DFT results

Pt2Ni (space group I4/mmm) was studied in DFT (r2SCAN), where its magnetic moment per atom equals 0.58 μ_B/atom.